Simulation summary

[AM05] Pd5PtCu2 [I4/mmm] (remark: doubtful: it includes the strain energy of another functional's geometry): energy relative to the composition-weighted average of Pt3Cu and Pd3Cu in their P4/mmm forms = -7.089 meV per atom